{"formula": "adsorbate-free Ir(111)", "case": "band of the Ir-H stretch of IrH bonded to 9 Ir (one mode per cell) at the reacting site after the step OH* → O* + H* (earlier: OH is adsorbed alone), 1.0 nm² cell", "xc": "PBEsol", "remark": "the product may have lower forms", "mean length of the bonds involved in the stretch [Å]": 1.598}
{"formula": "SiHCl3* → SiHCl2* + Cl* on Si-terminated IrSi(011) (b < a < c) with 7.6 Si nm⁻² preadsorbed", "case": "1.57 nm² cell", "xc": "rev-vdW-DF2", "remark": "this method missed its lab check on clean surfaces' barriers; the saddle is mainly another motion than the bond's breaking", "intrinsic activation energy of the surface step, from the adsorbed reactant [eV]": 0.37, "E_TS relative to the gas-phase reactant [eV]": -0.09}
{"formula": "an O vacancy with added H near the interface of amorphous Al2O3 on amorphous SiO2", "case": "5.2 Å into the amorphous Al2O3 from interface 1", "xc": "HSE06", "remark": "one site in one model; not checked against measurements", "binding energy versus interstitial H 2.1 Å into amorphous Al2O3, positive if bound, n-type limit with E_F at the a-Al2O3 CBM [eV]": -0.99}
{"formula": "a-InGaZnO4 (cooling rate 270 K/ps)", "case": "O atom (neighbours Ga at 1.83 Å (which has 4 O), Zn at 1.89 Å (4 O), Ga at 1.92 Å (5 O)), defect-free, quenched sample 8, 1 eV broadening, energy scale calibrated to ZnO's measured peak", "xc": "r2SCAN with half a core hole", "remark": "such values missed their lab check; a learned potential made the glass", "photon energy at which the O K-edge absorption cross section first reaches 0.25 Mb [eV]": 532.60, "E_centroid (O K-edge XAS, 528–548 eV) [eV]": 539.32, "energy of the 1st of 4 peaks in the oxygen K-edge X-ray absorption spectrum [eV]": 535.9, "energy of the 2nd of 4 peaks in the O K-edge XANES [eV]": 537.5, "hν at O K-edge XAS peak 3 of 4 [eV]": 540.6, "O K-edge XAS peak position (4th of 4 peaks) [eV]": 544.2}